Calculated properties

[DFT-r2SCAN] sapphire (Al2O3), interstitial H diffusion, path: the lowest for long-range travel, charge -1 (remark: not checked against measurements): E_m(ΔV/V_0 = -1.5%, hydrostatic strain) = 1.494 eV, E_m(ΔV/V_0 = +1.5%, hydrostatic strain) = 1.387 eV, activation energy for migration under -2% biaxial strain in the (001) plane = 1.421 eV, activation energy for migration under +2% biaxial strain in the (001) plane = 1.474 eV, migration energy at -1% strain under uniaxial stress along [100], most favorable orientation = 1.375 eV, migration energy at +1% strain under uniaxial stress along [100], most favorable orientation = 1.325 eV
[DFT-PBEsol] hexagonal close-packed Ru, vacancy-assisted diffusion of substitutional Zr on Ru sites, path: the lowest for long-range travel (remark: a rival form or path lies close; this method missed its lab check): E_m(ΔV/V_0 = -1.5%, hydrostatic strain) = 2.748 eV, E_m(ΔV/V_0 = +1.5%, hydrostatic strain) = 2.566 eV, activation energy for migration under -2% biaxial strain in the (001) plane = 2.759 eV, activation energy for migration under +2% biaxial strain in the (001) plane = 2.499 eV, migration energy at -1% strain under uniaxial stress along [100], most favorable orientation = 2.628 eV, migration energy at +1% strain under uniaxial stress along [100], most favorable orientation = 2.585 eV
[DFT-r2SCAN] 4H-SiC (No. 186), interstitial B diffusion, path: the lowest for long-range travel within one plane, charge +1 (remark: not checked against measurements): E_m(ΔV/V_0 = -1.5%, hydrostatic strain) = 1.169 eV, E_m(ΔV/V_0 = +1.5%, hydrostatic strain) = 0.844 eV, activation energy for migration under -2% biaxial strain in the (001) plane = 1.248 eV, activation energy for migration under +2% biaxial strain in the (001) plane = 0.768 eV, migration energy at -1% strain under uniaxial stress along [100], most favorable orientation = 1.022 eV, migration energy at +1% strain under uniaxial stress along [100], most favorable orientation = 0.907 eV
[DFT-r2SCAN] monoclinic ZrO2 (P21/c), Mn migration by the interstitial mechanism, path: the lowest for long-range travel along one line, charge +3 (remark: a rival form or path lies close; the supercell may bias an open shell's anisotropy; not checked against measurements): E_m(ΔV/V_0 = -1.5%, hydrostatic strain) = 2.822 eV, E_m(ΔV/V_0 = +1.5%, hydrostatic strain) = 2.577 eV, activation energy for migration under -2% biaxial strain in the (001) plane = 2.632 eV, migration energy at -1% strain under uniaxial stress along [100] = 2.648 eV, migration energy at +1% strain under uniaxial stress along [100] = 2.744 eV
[DFT-r2SCAN] monoclinic HfO2 (P21/c), F migration by the vacancy mechanism, path: the lowest for long-range travel within one plane, on O's site, paired with a vacancy of O, charge +3 (remark: the pair may not be bound; a rival form or path lies close; not checked against measurements): E_m(ΔV/V_0 = -1.5%, hydrostatic strain) = 1.380 eV, E_m(ΔV/V_0 = +1.5%, hydrostatic strain) = 1.475 eV, activation energy for migration under -2% biaxial strain in the (001) plane = 1.359 eV, activation energy for migration under +2% biaxial strain in the (001) plane = 1.416 eV, migration energy at -1% strain under uniaxial stress along [100] = 1.422 eV, migration energy at +1% strain under uniaxial stress along [100] = 1.436 eV
[DFT-r2SCAN] beta-Ga2O3 (C2/m), Sn migration by the vacancy mechanism, path: the lowest for long-range travel along one line, on Ga's site, paired with a vacancy of Ga, charge -2 (remark: depends on the cell's size; not checked against measurements): E_m(ΔV/V_0 = -1.5%, hydrostatic strain) = 2.874 eV, E_m(ΔV/V_0 = +1.5%, hydrostatic strain) = 2.795 eV, activation energy for migration under -2% biaxial strain in the (001) plane = 2.659 eV, activation energy for migration under +2% biaxial strain in the (001) plane = 2.951 eV, migration energy at -1% strain under uniaxial stress along [100] = 2.740 eV, migration energy at +1% strain under uniaxial stress along [100] = 2.933 eV
[DFT-r2SCAN] low quartz (SiO2), interstitial Zn diffusion, path: the lowest for long-range travel along one line, charge 0 (remark: a rival form or path lies close; not checked against measurements): E_m(ΔV/V_0 = -1.5%, hydrostatic strain) = 0.174 eV, E_m(ΔV/V_0 = +1.5%, hydrostatic strain) = 0.122 eV, activation energy for migration under -2% biaxial strain in the (001) plane = 0.263 eV, activation energy for migration under +2% biaxial strain in the (001) plane = 0.069 eV, migration energy at -1% strain under uniaxial stress along [100], most favorable orientation = 0.166 eV, migration energy at +1% strain under uniaxial stress along [100], most favorable orientation = 0.137 eV